DFT results

SrMgRhCu (R3m) was studied in DFT (r2SCAN), where its permittivity at 633 nm (ε1) equals -2.3 and its permittivity at 633 nm (ε2) equals 13. La6P2TeS3 (C2/m, no. 12) was studied in r2SCAN+rVV10, where its permittivity at 633 nm (ε1) equals 2.1 and its permittivity at 633 nm (ε2) equals 1.4. Within DFT (r2SCAN), Zr4Ti (Ibam) is found to have a permittivity at 633 nm (ε1) of -0.41 and a permittivity at 633 nm (ε2) of 24. Rh4Mg2La2B (I4/mmm, no. 139) was studied in DFT (r2SCAN), where its permittivity at 633 nm (ε1) equals 1.9 and its permittivity at 633 nm (ε2) equals 21. NiIn4 (Im-3m) was studied in DFT (r2SCAN), where its permittivity at 633 nm (ε1) equals -14 and its permittivity at 633 nm (ε2) equals 14. Within r2SCAN+rVV10, HfTe2 (R-3m) is found to have a permittivity at 633 nm (ε1) of -3.5 and a permittivity at 633 nm (ε2) of 11. MoTa3 (Pmma, no. 51) was studied in DFT (r2SCAN), where its permittivity at 633 nm (ε1) equals -2.3 and its permittivity at 633 nm (ε2) equals 16. Ni4MnLa (Cmmm, no. 65) was studied in DFT (r2SCAN), where its permittivity at 633 nm (ε1) equals -3.9 and its permittivity at 633 nm (ε2) equals 21. In2Ag2Mg2La (R-3m, no. 166) was studied in DFT (r2SCAN), where its permittivity at 633 nm (ε1) equals 0.60 and its permittivity at 633 nm (ε2) equals 17. Within DFT (r2SCAN), Pd6CaSi4 (P-6m2, no. 187) is found to have a permittivity at 633 nm (ε1) of -1.2 and a permittivity at 633 nm (ε2) of 14. Within DFT (r2SCAN), Pt9Zr2Y (P4/mmm, no. 123) is found to have a permittivity at 633 nm (ε1) of 17 and a permittivity at 633 nm (ε2) of 38. Within DFT (r2SCAN), Ir4ZrLa2Ge3 (P-4m2, no. 115) is found to have a permittivity at 633 nm (ε1) of 9.9 and a permittivity at 633 nm (ε2) of 14. Within DFT (r2SCAN), PdRu3Y4 (P4/mmm, no. 123) is found to have a permittivity at 633 nm (ε1) of -3.7 and a permittivity at 633 nm (ε2) of 12. Mg4La3Ge4 (Immm, no. 71) was studied in DFT (r2SCAN), where its permittivity at 633 nm (ε1) equals 9.9 and its permittivity at 633 nm (ε2) equals 14. Within DFT (r2SCAN), Sc3AsSe2 (Immm) is found to have a permittivity at 633 nm (ε1) of 2.4 and a permittivity at 633 nm (ε2) of 2.9. Within DFT (r2SCAN), AlZn3Au4Sr2 (P-4m2, no. 115) is found to have a permittivity at 633 nm (ε1) of -15 and a permittivity at 633 nm (ε2) of 17.